First-principles data

Task: estimate the DFT (r2SCAN) result for SiSn (P3m1, #156).
Answer: mean density of states in a window of roughly ±0.4 eV centred on E_F 0.138 states/eV per atom

Task: estimate the DFT (PBEsol) result for a neutral oxygen interstitial (Oᵢ) in intermetallic Ta₂WMoAl₁₂ (Pmmm, #47) (calculated in a cell of 32 atoms) (remark: doubtful).
Answer: mean density of states in a window of roughly ±0.4 eV centred on E_F 0.365 states/eV per atom

Q: What does DFT (r2SCAN) give for CoNiB (cobalt nickel boride) (Ima2, #46)?
A: The mean density of states in a window of roughly ±0.4 eV centred on E_F is 0.748 states/eV per atom, the spin polarization near E_F is -53.98 % and the largest local spin magnetic moment μ_spin is 1.327 μ_B.

Q: What does DFT (PBE) give for a tantalum-on-zirconium substitution (Ta_{Zr}) in HfZrTiN₃ (hafnium zirconium titanium nitride) (P3m1, #156) (site fraction 1/4)?
A: The mean density of states in a window of roughly ±0.4 eV centred on E_F is 0.336 states/eV per atom.

Q: What does DFT (PBE) give for a manganese-on-molybdenum substitution (Mn_{Mo}) in WMoN₂ (tungsten molybdenum nitride) (P3m1, #156) (x_Mn = 25%) (remark: doubtful)?
A: The mean density of states in a window of roughly ±0.4 eV centred on E_F is 0.575 states/eV per atom.

Q: What does DFT-LDA give for a gallium-on-silicon substitution (Ga_{Si}) (site 6 of 8) in Hf₂ZrTiSi₈ (hafnium zirconium titanium silicide) (Pm, #6) (site fraction 1/16)?
A: The mean density of states in a window of roughly ±0.4 eV centred on E_F is 0.222 states/eV per atom.

Task: estimate the DFT (PBE) result for a zinc-on-tin substitution (Zn_{Sn}) in intermetallic LiCdSn (P6₃/mmc, #194) (x_Zn = 16.7%).
Answer: mean density of states in a window of roughly ±0.4 eV centred on E_F 0.340 states/eV per atom

Q: What does DFT-LDA give for hcp Mg (P63/mmc)?
A: The mean density of states in a window of roughly ±0.4 eV centred on E_F is 0.338 states/eV per atom.

Q: What does LAK give for a neutral molybdenum monovacancy (V_{Mo}) in NbMoAlC (niobium molybdenum aluminum carbide) (P6̄m2, #187) (calculated in a cell of 32 atoms)?
A: The mean density of states in a window of roughly ±0.4 eV centred on E_F is 0.368 states/eV per atom.

Q: What does PW91 give for neutral antisite silicon on the cobalt sublattice (Si_{Co}) (site 2 of 2) in TiVCo₂Si₂ (titanium vanadium cobalt silicide) (Pmn2₁, #31) (calculated in a cell of 24 atoms)?
A: The mean density of states in a window of roughly ±0.4 eV centred on E_F is 0.739 states/eV per atom.

Q: What does DFT (r2SCAN) give for the neutral silver self-interstitial (Agᵢ) in ScAgGe (scandium silver germanide) (P31m, #157) (calculated in a cell of 27 atoms)?
A: The mean density of states in a window of roughly ±0.4 eV centred on E_F is 0.328 states/eV per atom.

Q: What does DFT (PBEsol) give for Hf3Zr2N5 (Immm)?
A: The mean density of states in a window of roughly ±0.4 eV centred on E_F is 0.306 states/eV per atom.

Task: estimate the DFT (PBE) result for a 2D sheet of GaSbTe₃.
Answer: mean density of states in a window of roughly ±0.4 eV centred on E_F 0.309 states/eV per atom

Q: What does DFT-LDA give for a selenium-on-tellurium substitution (Se_{Te}) in C₂As₂Te (P3̄m1, #164) (site fraction 1/7)?
A: The mean density of states in a window of roughly ±0.4 eV centred on E_F is 0.251 states/eV per atom.

Q: What does r2SCAN+rVV10 give for Ag₂MnSiO₄ (P3̄m1, #164) (biaxially strained by +3% in the ordered crystal's own (0001) plane)?
A: The mean density of states in a window of roughly ±0.4 eV centred on E_F is 0.219 states/eV per atom, the spin polarization near E_F is -35.79 % and the largest local spin magnetic moment μ_spin is 2.825 μ_B.

Task: estimate the DFT-LDA result for epsilon-Au₃In.
Answer: mean density of states in a window of roughly ±0.4 eV centred on E_F 0.281 states/eV per atom